DFT results

4H-SiC (P6₃mc), chlorine substituting for carbon adjacent to titanium substituting for silicon, 4H, q = -1, Cs symmetry | r²SCAN (remark: the ground state's spin is unsure) | mean distance from Cl to 2 Si neighbours (for the defect's Cl): 2.245 Å | net spin moment: 2 μB
SiH₃F on a NiSi(010) surface terminated by both Ni and Si atoms (indexed with b < a < c) | optB88-vdW//rev-vdW-DF2 (remark: the same calculation in rev-vdW-DF2 missed its lab check on binding energies) | harmonic free energy of adsorption at 10 Pa (200 °C): 0.43 eV | harmonic free energy of adsorption at 10 Pa (300 °C): 0.67 eV | harmonic free energy of adsorption at 10 Pa (400 °C): 0.92 eV
unsupported 6-cation-layer ZrO₂ (1̄11) slab cleaved from the monoclinic P21/c phase, bare, defects per 44 Å²: 2 Dy on Zr and 1 V_O, dopant position: middle layers | r2SCAN+rVV10 (remark: not checked against measurements) | mean change on doping in the bond vectors of cation layer 1 (counted from the surface, mean of both faces): 0.10 Å | mean change on doping in the bond vectors of cation layer 2 (counted from the surface, mean of both faces): 0.14 Å | mean change on doping in the bond vectors of cation layer 3 (counted from the surface, mean of both faces): 0.27 Å
reaction Ru(C2H5)Cp(CO)2* + H* → RuCp(CO)2* + C2H6* on Ru(10-15) precovered with 11.8 H per nm², periodic surface cell of 1.69 square nanometres | harmonic transition-state theory on RPBE//rev-vdW-DF2 (remark: may be too fast, as any rise to the separated fragments isn't counted) | log10 of the forward rate constant in s⁻¹ (200 °C, per site at unit coverages): 9.9 | log10 of the forward rate constant in s⁻¹ (300 °C, per site at unit coverages): 10.5 | log10 of the forward rate constant in s⁻¹ (400 °C, per site at unit coverages): 10.9
Hf (P6₃/mmc), fluorine interstitial migration, at the top of the highest barrier on the 3D diffusion pathway, 3 Hf neighboring F | r²SCAN | shortest F-Hf distance: 2.07 Å | distance of F from the nearest ideal Hf site: 1.80 Å | length of F's hop: 2.07 Å
W-substitutional Cd in freestanding ML 2H-WS₂ | dielectric-dependent range-separated hybrid r2SCAN (remark: such values missed their lab check) | transition level above valence band (+1/0): 0.60 eV | transition level below conduction band (+1/0): 2.33 eV | transition level relative to the vacuum level (+1/0): -5.83 eV | transition level above valence band (0/-1): 1.61 eV | transition level below conduction band (0/-1): 1.32 eV | transition level relative to the vacuum level (0/-1): -4.82 eV
Ca-substituted polar orthorhombic HfO₂ with Ca on 6.25% of cation sites and 3.12% of the O sites vacant to compensate it, film orientation (111), biaxial strain +2%, one Hf₃₀Ca₂O₆₂ SQS, switching path: uniform, via tetragonal | r²SCAN (remark: not checked against measurements; the tetragonal structure is distorted) | switching barrier: 37.5 meV per formula unit | energy of the reversed state relative to the start, with the dopants left in place: 31.9 meV per formula unit | spontaneous polarization (half the charge switched along c): 36.8 μC/cm²
gallium zinc oxide (amorphous, 2 Ga per 1 Zn), O atom (bonded to 2 Ga and 1 Zn; 3.03 Å from the defect) at interstitial H (charge -1; as H on metal; nearest metals Ga at 1.6 Å, Zn at 1.8 Å, Zn at 3.0 Å, Ga at 3.4 Å and Ga at 3.4 Å) | LAK on r2SCAN geometries (remark: such values missed their lab check; a learned potential made the glass; usually not the lowest form at this charge) | quadrupole coupling C_Q of ¹⁷O: 3.02 MHz